Relaxed structures from a DFT study of the gas-phase protolysis Ga(NH2)F2 + NH3 → Ga(NH2)2F + HF

They can include metastable forms and fragments. Learned potentials proposed many of the starting structures.

The reactants' complex (2 F, 1 Ga, 5 H and 2 N atoms, singlet), relaxed in ωB97X-D3(BJ):
10
pbc="F F F"
Ga -0.065 0.694 0.287
F 1.419 1.64 0.023
F -1.555 1.481 -0.288
N -0.157 -0.438 1.739
H 0.593 -0.338 2.411
H -1.035 -0.426 2.24
N 0.171 -0.511 -1.39
H 0.192 -1.496 -1.14
H 1.04 -0.264 -1.855
H -0.603 -0.343 -2.026
